DFT results

ωB97X-D3(BJ) predicts that the formation of [Cu(C2H5)(acac)I] from [Cu(acac)] and CH3CH2I by gas-phase oxidative addition (acac: acetylacetonate) has an entropy of activation at 298 K and 1 bar (singlet pathway, from separated reactants) of -165.4 J/(mol K) and a ZPVE term in the enthalpy barrier for the singlet channel with respect to infinitely separated reactants of -0.3 kJ mol⁻¹.
PBEsol predicts that Ru diffusion along the coincidence interface of Cu(111) with Ta-terminated WC-type TaN(0001) (matched at 4:3 surface cells, rotated by 30°, TaN strained by -0.6% and -0.6%) (remark: the same calculation in r2SCAN missed its lab check; an idealized interface) has a relative energy of substitutional Ru, referenced to the most stable Ru state there of 0.00 eV.
HISS gives a •In≡P2O dangling bond with an added F, near the HfO2/InP(001) interface with In termination (1.0 Å into InP from its cation-terminated (001) underside, which forms interface 2 with HfO2) (remark: one site in one model; one charge is only metastable; a lower structure may be missing; the passivant also bonds to other atoms; its depth differs with its charge; the same calculation in HSE06 missed its lab check) a thermodynamic charge-state transition energy (+1/0) from the valence band top of InP of -0.51 eV.
r²SCAN predicts that an O atom (bonded to 3 In and 1 Zn; 3.37 Å from the defect) at an O vacancy (charge 0; the missing O was bonded to 1 Ga and 3 Zn; nearest metals Zn at 1.6 Å, Ga at 1.7 Å, Zn at 2.3 Å, Zn at 2.5 Å and In at 3.2 Å) in non-crystalline In–Ga–Zn oxide with [In]:[Ga]:[Zn] = 3:2:1 (remark: such values missed their lab check; a learned potential made the glass) has a nuclear quadrupole coupling constant C_Q of ¹⁷O of -2.39 MHz and an EFG asymmetry parameter η of 0.25.
HSE06 ΔSCF on r2SCAN geometries predicts that Si on P's site in zinc-blende GaP (space group F-43m) (charge -1, atom: Ga with 1 Si at 2.35 Å and 3 P at 2.37 Å, 2.3 Å from the defect) (remark: such values missed their lab check, which had only other elements; one k-point can split like atoms by about 0.3 eV) has a binding-energy shift of the Ga 2p photoemission peak from its position in the defect-free material of -0.76 eV.
HSE06 on r2SCAN geometries gives an O atom (bonded to 1 Ga and 2 Zn; to 1 Ga and 3 Zn without the defect; 2.95 Å from the defect) at an O vacancy (charge +2; the missing O was bonded to 2 Ga and 1 Zn; nearest metals Zn at 2.4 Å, Ga at 2.5 Å, Ga at 2.8 Å, Ga at 2.9 Å and Zn at 3.3 Å) in a-GaZnO (Ga:Zn = 2:1) (remark: such values missed their lab check; a learned potential made the glass) a nuclear quadrupole coupling constant C_Q of ¹⁷O of 5.02 MHz.
B2GP-PLYP-D3(BJ)//ωB97X-D3(BJ) predicts that the gas-phase dissociative electron attachment e⁻ + MoO2H(iPr-amd) → Mo(O)H(iPr-amd)⁻ + O (iPr-amd: N,N'-diisopropylacetamidinato) (remark: not checked against measurements) has a 0 K thermochemical threshold energy of 6.08 eV.
r2SCAN+rVV10 gives the reaction Ge-O-H* + Ti(OMe)4 → Ge-O-Ti(OMe)3* + MeOH (next cycle's ligand exchange; following O-H* + GeCl4 → O-GeCl3* + HCl and then O-GeCl3* + H2O → O-GeCl2(OH)* + HCl and then O-GeCl2(OH)* + H2O → O-GeCl(OH)2* + HCl and then O-GeCl(OH)2* + H2O → O-Ge(OH)3* + HCl; the grafted Ge is bonded to one O of the surface) on α-cristobalite SiO2(101) with a single-silanol density of 4.9 nm⁻² (1.63 nm² supercell) a final length of the Ti-O bond formed in the reaction of 1.83 Å.